Computed values

Rb5I3BrCl [R3m] / DFT-HSE06 / theoretical band-gap energy 4.9 eV
Ni2KP2 [Cmcm] / DFT-r2SCAN / volume per atom 19 Å^3/atom
CrMn2BrCl5 [Pmn21] / r²SCAN+U+rVV10 / maximum local magnetic moment 4.44 μB / μ_0M_s 0.00 T / energy gain of the FM state over the most stable alternative spin configuration -26 meV per magnetic atom
ordered Hg0.5Cd0.5Te [P-4m2] / DFT-PBE / magnetic moment per atom 0.0 Bohr magnetons per atom
SnHgAg2S4 [P-42c] / r²SCAN+rVV10 / formation energy from the elements -0.3 eV per atom
Ta6SiC2 [I4/mcm] / DFT-r2SCAN / density 14.22 g cm⁻³ / cohesive energy 7.82 eV per atom / N(EF) 0.304 per eV per atom
Gd6C2O5 [R-3m] / DFT-r2SCAN (remark: the magnetic order is undecided) / magnetic moment per atom 0.0 Bohr magnetons per atom
As [P-3m1] / DFT-r2SCAN / density 4.53 g cm⁻³ / cohesive energy 2.88 eV per atom [observed: As (R-3m): density = 5.75 g/cm³ (printed as specific gravity), cohesive energy = 303 kJ/mol (atomisation enthalpy)]